First-principles data

DFT (PBEsol) run on NbRhNi2 (P4/mmm) finished: density of states within about 0.2 eV of the Fermi level = 0.485 states/eV per atom, mean Fermi velocity = 2.380 10⁵ m/s, shear modulus (Hill average) = 121.2 GPa, Young's modulus (Hill average) = 312.6 GPa, elastic constant C11 = 375.3 GPa, elastic constant C12 = 204.2 GPa
r²SCAN+SOC run on Cs2NaVI6 (P-3m1) (remark: doubtful: the run may have ended in a false, metastable or unconverged electronic or spin state) finished: density of states within about 0.2 eV of the Fermi level = 0.558 states/eV per atom
r²SCAN-L run on IrCo8 (I4/mmm), at 8 GPa finished: density of states within about 0.2 eV of the Fermi level = 1.106 states/eV per atom, spin polarisation near the Fermi level = -58.15 %, largest spin moment on one atom = 1.694 μB
LAK run on TaWMo2C4 (P3m1), at 3 GPa finished: density of states within about 0.2 eV of the Fermi level = 0.314 states/eV per atom
DFT (r2SCAN) run on Zr4MnPd3 (P4/mmm) finished: density of states within about 0.2 eV of the Fermi level = 0.874 states/eV per atom
DFT (r2SCAN) run on A15 V3Pd (Pm-3n), uniaxial strain ε = +0.5% along [111] finished: density of states within about 0.2 eV of the Fermi level = 1.503 states/eV per atom, energy relative to the unstrained cell = 0.199 meV/atom, uniaxial stress, positive in tension = 0.940 GPa
DFT (PBEsol) run on Mn2FeAs (F-43m) finished: density of states within about 0.2 eV of the Fermi level = 0.779 states/eV per atom, mean Fermi velocity = 1.674 10⁵ m/s, spin polarisation near the Fermi level = 96.82 %, largest spin moment on one atom = 2.626 μB
DFT (r2SCAN) run on Mg3Au2Zn (Cmmm), uniaxially strained by -3% along [010], zero transverse strain (remark: doubtful: the k-mesh, or the interpolation on it, may be too coarse) finished: density of states within about 0.2 eV of the Fermi level = 0.243 states/eV per atom